* L10 NiPt (P4/mmm), spins alternating (100) planes: r2SCAN meta-GGA magnetic moment 0.00 μB per atom [observed: NiPt (disordered, Fm-3m): saturation moment per atom 0.25 μB (disordered, vibrating sample magnetometer)]
* CuMnO2 (C2/m), -1.5% uniaxial strain along [010]: DFT (PBEsol) magnetic moment 1.00 μB per atom
* Co2RhPt (P3m1, #156): DFT (PBE) magnetic moment 1.06 μB per atom
* FePtNi (P3m1, #156), -1% biaxial strain in the (0001) plane: r2SCAN meta-GGA magnetic moment 1.32 μB per atom